Simulation summary

- a free-standing (010) film of 6 cation layers cut from non-polar orthorhombic (Pbcn) HfO2, indexed on a 4.9 × 5.7 × 5.2 Å cell, with 1 H2O taken up on each face per 25 Å² cell: r²SCAN+rVV10 (remark: not checked against measurements; it may have no barrier to the lower form; only metastable) energy relative to the bulk monoclinic (P21/c) phase and free H2O at 0 K 324.4 meV per cation, energy above the lowest structure found for this film 87 meV per cation
- freestanding (011)-oriented antipolar Pbca ZrO2 thin film with a thickness of 8 cation layers, hkl in the 10.1 × 5.3 × 5.1 Å cell setting, 6 H2O/74 Å² adsorbed on each face: r²SCAN on r²SCAN+rVV10 geometries (remark: not checked against measurements) energy relative to the bulk monoclinic (P21/c) phase and free H2O at 0 K -7.6 meV per cation